1. 1T-TiSe₂ in P3̄m1, +1.5% axial strain in the [11̄00] direction: r2SCAN+D3(BJ) optical reflectance for 589 nm light 40.32 %, n at 589 nm 2.085, k (589 nm) 2.111, n at 193 nm 1.022, k (193 nm) 1.626 [measured: unstrained TiSe2 (P-3m1): refractive index = 5.92]
2. InAl4N2P3 in I-4m2, on the lattice of GaAl4N2P3: DFT (r2SCAN) optical reflectance for 589 nm light 24.60 %, n at 589 nm 2.955, k (589 nm) 0.183, n at 193 nm 2.227, k (193 nm) 2.375
3. TiSn₂S₂Se₄ in P3m1, pressurized to 3 GPa: rev-vdW-DF2 optical reflectance for 589 nm light 41.23 %, n at 589 nm 3.783, k (589 nm) 1.695, n at 193 nm 1.417, k (193 nm) 2.292
4. Ge₅S₂SeTe₂ in I4mm: mTASK optical reflectance for 589 nm light 57.73 %, n at 589 nm 4.626, k (589 nm) 3.482, n at 193 nm 1.131, k (193 nm) 1.942